Simulation summary

DFT (PBEsol) run on rutile TiO2, (101) film strained 50% of the way to the lattice of SnO2, space group P1, the ideal rutile cell's axes, single domain at 0 K and fixed strain (remark: the same calculation in r2SCAN+rVV10 missed its lab check; seems to include a switch that may be irreversible; undoped rutile TiO2 comes out much too soft) finished: effective dielectric constant perpendicular to the film plane over a ±1 MV/cm field range = 422, field-induced polarization perpendicular to the film at 1 MV/cm, for the stiffer field polarity = 37.16 μC cm⁻², energy density ∫E dP on charging to 1 MV/cm in the stiffer of the two out-of-plane directions = 14.13 J/cm³
detailed balance with unit sticking on r2SCAN+rVV10//rev-vdW-DF2 run on Al(CH3CH(CH2)CH3)F2(ads) on RhAl(110) terminated by a mixed Al/Rh layer (remark: the same calculation in rev-vdW-DF2 missed its lab check on binding energies) finished: log₁₀ of the desorption rate coefficient in s⁻¹ at 200 °C = -5.3, log₁₀ of the desorption rate coefficient in s⁻¹ at 300 °C = -1.2, log₁₀ of the desorption rate coefficient in s⁻¹ at 400 °C = 1.7
ωB97M-V with measured sublimation enthalpies run on the reaction Ru(MeCp)2(g) + 24 O3(g) → Ru(s) + 12 CO2(g) + 7 H2(g) + 24 O2(g) (remark: this method missed its lab check) finished: reaction enthalpy at 298 K = -94.91 eV
r2SCAN meta-GGA run on WSi2 (I4/mmm), free-standing [100] nanowire (d = 1.06 nm), 21-atom W7Si14 repeat unit (remark: magnetic here, unlike the bulk, perhaps spuriously; functionals differ widely on its moments; its moments gain little, and may vanish with more k-points) finished: density of states at the Fermi level = 0.509 states/(eV atom)
ωB97X-D3(BJ) run on metathesis reaction SiHCl3 + SiH3N(CH3)2 → SiCl3N(CH3)2 + SiH4 in the gas phase finished: 298 K reaction entropy at 1 bar = -22.0 J/(mol K), ZPE correction to ΔH_rxn = -4.1 kJ/mol
rev-vdW-DF2 run on oxygen adatom on oxygen-precovered rhodium (111) (7.6 × 10¹⁴ preadsorbed atoms/cm²), surface cell area 1.57 nm² (remark: this method missed its lab check on clean surfaces; the search may have missed a lower arrangement of the layer; the clean surface's cell may differ in width) finished: coverage-induced change in adsorption energy from the clean surface (positive if weaker) = 0.85 eV
optB86b-vdW on r2SCAN geometries run on TaSi2 (P6222), Zn-for-Ta substitution, chemical potentials bounded by the elemental phases or spontaneous vacancy formation, competing compounds not considered (remark: not checked against measurements) finished: E_sol(Zn), Ta-rich, μ_Zn = E_bulk(Zn) = 3.54 eV, E_sol(Zn), Si-rich, μ_Zn = E_bulk(Zn) = 2.18 eV
ωB97X-D3(BJ) run on gaseous IrBr(CO)3⁺, doublet, cation of: bromotricarbonyliridium finished: minimum stockholder (Hirshfeld) spin population summed over C and O of one carbonyl ligand = 0.00, Hirshfeld spin pop. per CO ligand (max) = 0.04
r2SCAN molecular dynamics run on rearranged form of amorphous SiO2 with F, one impact of a neutral 35 eV Ar atom, incident along the normal, aimed at a point 0.1 Å from the middle of the widest gap between the top atoms, on a line that passes 1.84 Å from F 0.5 Å below the top and 1.56 Å from O 1.2 Å below the top, slab at 0 K (remark: not checked against measurements; one trajectory, not a mean; a learned potential made the glass) finished: outgoing angle of the reflected argon atom with respect to the surface normal = 30 degrees, θ_scat of reflected Ar (measured from the incident direction) = 150 degrees
LAK on r2SCAN geometries run on In-Ga-O in the amorphous phase (In:Ga at. ratio 3:1), O vacancy (charge +1; the missing O was bonded to 1 In and 2 Ga; nearest metals Ga at 1.7 Å, Ga at 2.2 Å, In at 2.2 Å, In at 3.2 Å and Ga at 3.2 Å) (remark: not checked against measurements; a learned potential made the glass; this form is never the stable one in HSE06) finished: standard deviation σ of the entire In, Ga and H hyperfine pattern in ESR = 74.2 mT, standard deviation σ of the entire In, Ga and H hyperfine pattern in ESR after removing the nucleus with the largest contribution = 29.0 mT, spin delocalization (participation ratio, fraction of the ~180-atom cell) = 0.043
HSE06 hybrid DFT run on V_O with 2 added F near the a-Al2O3/a-In3GaZn2O8 interface, z = 0.4 Å into amorphous Al2O3, with z = 0 at interface 2 (remark: one site in one model; includes a wider rearrangement of the stack; not checked against measurements) finished: Eb relative to 2 free F atoms (positive if bound), at fixed charge q = 0 = 10.41 eV
RPBE//rev-vdW-DF2 run on VCl5 (P-1) (remark: not checked against measurements; has imaginary modes) finished: harmonic-phonon reaction enthalpy for formation from solid V and Cl2 gas (298 K, 1 bar) = -0.879 eV per atom